[DFT (r2SCAN)] ThRu2B2 (space group Fddd), (111) surface: surface energy per unit area = 1.9 J/m2
[DFT (r2SCAN)] Mg3Zn7F20 (space group P2/m), (001) surface: surface energy per unit area = 0.7 J/m2
[r²SCANh] Ag16BiTa15O48 (space group R-3, No. 148): calculated bandgap = 2.7 eV
[r²SCANh] Sr15SnW8O40 (space group P1, No. 1): ΔH_f = -2.9 eV per atom
[r²SCAN+rVV10] AgAlS2 (space group Pmc21, No. 26): magnetization M = 0.0 Bohr magnetons per atom
[DFT (r2SCAN)] Zr4SnC3 (space group P63/mmc), (10-12) surface: surface energy per unit area = 2.1 J/m2
[r²SCAN+rVV10] K5Th4Ir12Si12 (space group Cmmm), (010) surface: surface energy per unit area = 0.1 J/m2
[DFT (r2SCAN)] Ti3Fe3AlSb3 (space group Imm2), (112) surface, no spin (remark: may be polar): surface energy per unit area = 1.6 J/m2